## bare GaN(10-10), reaction TiCl4 → TiCl3* + Cl* (dissociative adsorption), 0.99 nm² supercell
r2SCAN+rVV10 results
remark: other bonds change too; the saddle covers only a later part of the step; so low a frequency is only rough
lower bound on the imaginary frequency of the transition state: 82 cm^-1

## exchange reaction GeH4(g) + BCl3(g) → GeH3Cl(g) + BHCl2(g)
transition-state theory with Eckart tunneling on ωB97M-V//ωB97X-D3(BJ) results
remark: not checked against measurements
log10(k_∞/k_coll) at 100 °C: -18.6
log10(k_∞/k_coll) at 200 °C: -15.4
log10(k_∞/k_coll) at 300 °C: -13.3
log10(k_∞/k_coll) at 400 °C: -11.8

## tetragonal HfSiO4 (I4_1/amd, no. 141), Y_Hf-H_i, most stable geometry for each charge state
DFT (r2SCAN) results
remark: the pair may not be bound; not checked against measurements
(0/-2) transition level above the valence band: 4.23 eV
pressure coefficient of the (0/-2) transition level relative to the valence band maximum: 8 meV/GPa
d[E_C − ε(0/-2)]/dP: 17 meV/GPa

## cubic C (Fd-3m, no. 227), Mg_C-V_C, charge -1, spin 3/2, about C2h symmetry, nucleus: Mg with 6 C at 2.06 to 2.09 Å, part of the defect, 2.08 Å from the atom with the most spin
hybrid DFT (HSE06) results
remark: the ground state is unsure; the isotropic part lacks core polarization
A_iso(²⁵Mg): 9.71 MHz
b(²⁵Mg) = (A∥ − a)/2: -1.94 MHz

## F diffusion into the Sc-terminated ScSi(010) surface, axes c < a < b, the most weakly bound atom of an adsorbed layer of 10.3 F atoms/nm² (6 per cell), with the others left on the surface, from its most stable site up to 2.15 Å deep to that 2.15 to 4.3 Å deep
RPBE + harmonic transition-state theory on rescaled rev-vdW-DF2 geometries and vibrations results
remark: not checked against measurements; metastable, as a structure with another adatom moved lies lower; a whole plane shifted sideways, so it may depend on the slab's size; a lower minimum on the outer side makes the barrier from there higher; the saddle leads to a state with a displaced host atom; the saddle leads to a state with another adatom moved
log₁₀(k/s⁻¹) at 200 °C: 0.7
log₁₀(k/s⁻¹) at 300 °C: 2.8
log₁₀(k/s⁻¹) at 400 °C: 4.2

## an extra Ti atom in organosilicate glass (SiCOH) with CH2 as a quarter of its bridges, charge +3, mean over cells' lowest sites
DFT (r2SCAN) results
remark: this method missed its lab check; the glass is a bond-switching model
first-neighbour distance of the Ti atom: 1.99 Å

## TiSi2O6 with an amorphous structure, reaction Si-O + H2O → Si-OH + H-O of one molecule with one Si-O bond, one scissile bond (1.61 Å, chosen for a low TS), attacked Si center bound to 4 O, leaving-group O to 1 Si and 2 Ti at 111° and 138° to the scissile bond
PBE0-D3(BJ) on r2SCAN+rVV10 geometries results
remark: a learned potential made the glass
calculated E_LUMO − E_HOMO at Γ for the starting cell without the molecule: 5.79 eV
calculated zone-center band gap of the supercell with the intact molecule next to the reaction site: 5.75 eV

## hexafluoroacetylacetone (enol) adsorbed on a free monolayer of WS2, undissociated, 0.72 molecules/nm²
r2SCAN+rVV10 results
Bader net charge on the adsorbed molecule or its fragments: -0.05 e
vacuum energy level shift on adsorption: 0.03 eV